Simulation summary

Q: What does r2SCAN + one-dimensional multiphonon theory with HSE06 coupling give for a P–vacancy defect pair (P_{Si}–V_{O}) in α-quartz silica in P3221 (spin-polarized, total moment 1 μB at charge state 0 and 0 μB at charge state -1, not the lowest-energy structure but a metastable one at charge state -1) (remark: such values missed their lab check badly, and real capture can be far faster)?
A: The direct multiphonon capture cross-section at 300 K (electron capture at charge 0) is 2.3e-15 cm².

Task: estimate the HSE06 + Boltzmann transport with a constant mean free path result for SrSn4 in Cmcm (r²SCAN geometry, a < c < b setting) (remark: the same calculation in r2SCAN missed its lab check).
Answer: ordinary weak-field Hall coefficient at 295 K (negative if electron-like) (field along a) 0.357 ×10⁻¹⁰ m³/C, ordinary weak-field Hall coefficient at 295 K (negative if electron-like) (field along b) 2.02 ×10⁻¹⁰ m³/C, ordinary weak-field Hall coefficient at 295 K (negative if electron-like) (field along c) -0.590 ×10⁻¹⁰ m³/C and ordinary weak-field Hall coefficient at 295 K (negative if electron-like) (averaged over directions) 0.597 ×10⁻¹⁰ m³/C

Q: What does r2SCAN+rVV10 give for an isolated slab of 4 cation layers cleaved from bulk brookite TiO2 parallel to (010) (pristine surface, indexed using lattice parameters 9.2, 5.4 and 5.1 Å) (remark: not checked against measurements)?
A: The mean bond length in cation layer 1 (counted from the surface, mean of both faces) is 1.872 Å and the mean bond length in cation layer 2 (counted from the surface, mean of both faces) is 1.929 Å.

Q: What does TASK on r2SCAN geometries give for heavily doped InP (F-43m) with 3.12% substitution of P by C ([C] = 6.1×10²⁰ cm⁻³) (regular array of uncharged dopant atoms, r2SCAN+rVV10-optimized cell of the undoped host, spin-orbit effects omitted) (remark: not checked against measurements)?
A: The number of free holes per dopant is 1.

Q: What does DFT-r2SCAN give for an O atom (bonded to 2 Ga and 2 Zn; 2.48 Å from the defect) (the lower in shift of 2 such) at an O vacancy holding two H (charge 0; as two H on metals; the missing O was bonded to 1 Ga and 3 Zn; nearest metals Ga at 1.8 Å, Zn at 2.0 Å, Zn at 2.2 Å, Zn at 2.2 Å and Ga at 3.0 Å) in amorphous InGaZnO_x (In/Ga/Zn molar ratio 1/3/2) (remark: not checked against measurements; a learned potential made the glass; with the core hole its sign may differ)?
A: The initial-state O 1s binding-energy shift (relative to its element's mean in the defect-free film) is 0.10 eV and the initial-state O 1s binding-energy shift (relative to the same atom without the defect) is 0.04 eV.

Q: What does B3LYP-D4/C-PCM give for the aqueous Al–O cleavage intermediate of AlF2(H2O)-OAl(OH)2(H2O) (cluster model for Al2O3) with F⁻ as the attacking species (3 further explicit waters, etchant at 1 mol/L, a path on which the metal first binds the new group; at this point: with the bond whole and a new group other than water on the metal)?
A: The Al-O distance (bond to the leaving group) is 1.942 Å.

Task: estimate the DFT-r2SCAN result for a Ga atom (bonded to 4 O; to 5 O without the defect; 2.59 Å from the defect) at interstitial H (charge -1; as a hydroxyl; nearest metals Zn at 2.3 Å, Zn at 2.4 Å, Ga at 2.6 Å, Ga at 2.6 Å and Ga at 2.9 Å) in amorphous Ga-Zn-O with Ga:Zn = 1:2 (remark: such values missed their lab check; a learned potential made the glass; metals trap two of the electrons, and in HSE06 such forms are almost never as stable as charge +1).
Answer: quadrupole coupling C_Q of ⁷¹Ga -12.8 MHz and field-gradient asymmetry η 0.62

Q: What does ωB97M-V//ωB97X-D3(BJ) give for the gas-phase electron–CCl3O collision process yielding the COCl2⁺ fragment ion, a neutral Cl atom and 2 free electrons (parent molecule: trichloromethoxy radical) (remark: not checked against measurements)?
A: The thermochemical threshold energy at 0 K is 10.76 eV.

Q: What does rev-vdW-DF2 give for interstitial fluorine just below the Ni/Si-terminated (111) surface of NiSi (axes b < a < c, the most weakly bound atom of an adsorbed layer of 10.4 F atoms/nm² (8 per cell), with the others left on the surface, most stable site 2.15 to 4.3 Å deep) (remark: a host atom moved far off its site)?
A: The largest displacement of a host atom (in the cell, from all its F atoms together) is 1.33 Å and the strain energy of the host lattice (in the cell, from all its F atoms together) is 3.22 eV.

Task: estimate the transition-state theory on r2SCAN+rVV10 result for the reaction Hf(NMe2)4 → C8H23HfN4* + H* (by C-H scission; Hf(NMe2)4 = tetrakis(dimethylamido)hafnium) at a full inhibitor layer of hexanethiol (bound by HexSH → C6H13S* + ½ H2; 5.7 per nm²), less one molecule per cell, on bare ruthenium(0001) (10 Pa gas pressure, 1.57 nm² cell) (remark: not checked against measurements; from a constrained structure, not a true saddle; the final products' energy is unknown; with estimated vibrations).
Answer: log10 of the net rate per site in s⁻¹, ignoring competing reactions (150 °C) -41.6, log10 of the net rate per site in s⁻¹, ignoring competing reactions (250 °C) -34.9 and log10 of the net rate per site in s⁻¹, ignoring competing reactions (350 °C) -30.4

Q: What does ωB97M-V//ωB97X-D3(BJ) give for the gas-phase dissociation Ti(C5Me5)(OMe)2 → Ti(C5Me5)(OMe) + OCH3 (remark: not checked against measurements)?
A: The bond dissociation energy at 0 K is 4.45 eV.

Task: estimate the HSE06 ΔSCF on r2SCAN+rVV10 geometries result for a surface Si atom (bonded to Cl and 2 Si, and to C of the adsorbate; 1.8 Å below the adsorbate-free surface's top heavy atom) beside reacted benzaldehyde (inserted into a surface Si-Si bond) on dimerized Si(100) (2×1) with a monolayer of Cl, one on each dimer atom (0.85 nm⁻² coverage) (remark: its lab check passed, but had no case like this; other products may be lower).
Answer: core-level Si 2p3/2 binding energy (from the vacuum level of the adsorbate-free surface, calibrated to one measured line) 105.92 eV and core-level Si 2p3/2 binding-energy shift (relative to the substrate's own line) 0.85 eV